compound	system	method	remark	BE(Hf 4f7/2) relative to E_vac of the surface prior to adsorption (single-line experimental calibration) [eV]
a-HfO2 (6.7 F/nm²)	surface Hf atom (bonded to 5 O and F, and to N of the adsorbate; 3.3 Å below the adsorbate-free surface's top heavy atom) beside intact adsorbed Hf(NMe2)4, coverage 0.84 × 10¹⁴ cm⁻²	HSE06 ΔSCF on r2SCAN+rVV10 geometries	its lab check passed, but had no case like this; one small patch, and a learned potential made the glass; the surface is metastable, as it has a lower form; its calibration, in a metal, may not carry over; less sure for a transition metal in a compound	22.32